gas-phase dissociative ionization e⁻ + SiH(OMe) → Si(OMe) + H⁺ + 2 e⁻; ωB97M-V//ωB97X-D3(BJ) (remark: not checked against measurements); thermodynamic threshold (T = 0 K): 16.67 eV
the gas-phase dissociative ionization e⁻ + NH2Br → NHBr⁺ + H + 2 e⁻; ωB97M-V//ωB97X-D3(BJ) (remark: not checked against measurements; a ground state's spin is unsure); thermodynamic threshold (T = 0 K): 14.12 eV
initially clean Cu(111) with 4.6 Br atoms added per nm², recoil ejection of Br from the surface, kick along the outward normal to the Br atom, which has 3 Br-Cu bonds to the surface and lies 0.01 Å below the highest atom, 0.66 nm² cell at 0 K; r2SCAN molecular dynamics (remark: not checked against measurements); residual outward Ek of escaped Br (est., E_recoil = 3.613 eV): 0.17 eV; residual outward Ek of escaped Br (est., E_recoil = 4.843 eV): 1.44 eV
single K atom on suspended single-layer 1T-PtSe2 with one V_Se in the top face; RPBE on r2SCAN+rVV10 geometries (remark: the same calculation in r2SCAN+rVV10 missed its lab check; may not be converged); ΔETS for atom permeation, referenced to the gas-phase atom: 1.82 eV; energy difference between the penetration transition state and an adatom on the pristine sheet, positive if the transition state is higher: 3.25 eV
the gas-phase reaction AlCl(OiPr)2 → Al(OiPr)2 + Cl; PBE0-D3(BJ) (remark: not checked against measurements); BDE at 298 K: 487.0 kJ mol⁻¹; entropy change of the reaction at 298 K and 1 bar: 145 J/(mol K)
dissociation of adsorbed cyclo[C(C)CCHCHCHCH] into cyclo[C(C)CCCHCHCH]* and H* on Ru(10-15); RPBE//rev-vdW-DF2 (remark: not checked against measurements); ΔrE for separately adsorbed species: 0.38 eV
phosphorus substituted for silicon at the (011) twin boundary in MnP-structured NiSi, one solute atom per 0.66 nm²; RPBE (remark: not checked against measurements); E_seg at the most stable segregation site, relative to a substitutional site in bulk NiSi (negative if bound): -0.09 eV
coincidence interface of Ru(0001) with N-terminated WC-type TaN(0001), matched at 16:13 surface cells, rotated by 13.9°, TaN strained by 2.2% and 2.2%; r2SCAN+rVV10 (remark: the same calculation in r2SCAN missed its lab check; an idealized interface; the parted face is only metastable); adhesion work: 3.82 J/m2
isolated neutral Ca–Kr atom pair, lowest electronic state found, the interaction energy over the bare nuclei's repulsion; scalar-relativistic r2SCAN (remark: not checked against measurements); screening function at r = 0.25 Å: 0.190; screening function at r = 0.3 Å: 0.149; screening function at r = 0.35 Å: 0.120; screening function at r = 0.4 Å: 0.0984; screening function at r = 0.45 Å: 0.0782; screening function at r = 0.5 Å: 0.0629
perovskite SrTiO3 with 1 Nb for Ti and 1 N for O in 8 formula units, lowest arrangement found, stress-free, space group P1; r2SCAN+rVV10 (remark: not checked against measurements); largest deviation of O from its ideal lattice site: 0.27 Å; largest deviation of N from its ideal lattice site: 0.06 Å
c-ZrO2 (100) slab in vacuum (Fm-3m, 6 cation layers), bare, held to its symmetry; r2SCAN+rVV10 (remark: not checked against measurements; keeps its phase only while its symmetry is held); mean cation–anion bond length in cation layer 1 (numbered from the surface, average of the two faces): 2.062 Å; mean cation–anion bond length in cation layer 2 (numbered from the surface, average of the two faces): 2.193 Å; mean cation–anion bond length in cation layer 3 (numbered from the surface, average of the two faces): 2.195 Å
2H-MoSe2 (space group P63/mmc) with Cl replacing 2.08% of the Se atoms (6.7×10²⁰ cm⁻³), bulk layered crystal, periodic array of neutral dopants, at the undoped r2SCAN+rVV10 lattice, no spin-orbit coupling; LAK on r2SCAN+rVV10 geometries (remark: the same calculation in HSE06 missed its lab check); m*e,opt of the undoped host in the RBA at matched carrier density: 0.682 mₑ; unscreened plasma energy Ep for an equal density of conduction electrons in the frozen band structure of the undoped crystal: 1.17 eV